Calculated properties

formula  symmetry  functional  result
AsNbPTa  Cm  GGA-PBEsol  G_VRH 106.7 GPa; Young's modulus (Voigt–Reuss–Hill average) 270.9 GPa; highest Γ-point phonon frequency of the simulation cell 399.6 cm-1; excess enthalpy over a mechanical mixture of Cm Nb2AsP and Cm Ta2AsP 0.828 meV per atom; Hill-averaged Poisson ratio 0.269; polycrystalline longitudinal sound velocity 5.909 km s⁻¹
CdHgSeTe3Zn2  Cm  PET-OMAD-S (machine-learned potential)  G_VRH 17.21 GPa; Young's modulus (Voigt–Reuss–Hill average) 45.96 GPa; highest Γ-point phonon frequency of the simulation cell 187.1 cm-1; excess enthalpy over a mechanical mixture of R3m CdHg3SeTe3 and R3m CdZn3SeTe3 3.631 meV per atom; Hill-averaged Poisson ratio 0.335; polycrystalline longitudinal sound velocity 3.305 km s⁻¹
Ag2GeMgS4  P-42m  GGA-PBEsol  G_VRH 17.99 GPa; Young's modulus (Voigt–Reuss–Hill average) 49.41 GPa; second-order elastic constant C11 79.53 GPa; second-order elastic constant C12 58.55 GPa; second-order elastic constant C13 56.78 GPa
AlAs3GaIn2Sb  Cm  DFT-LDA  G_VRH 32.29 GPa; Young's modulus (Voigt–Reuss–Hill average) 82.44 GPa; Hill-averaged Poisson ratio 0.276; empirical-model Hv 4.876 GPa; polycrystalline longitudinal sound velocity 4.429 km s⁻¹; polycrystalline shear wave velocity 2.462 km s⁻¹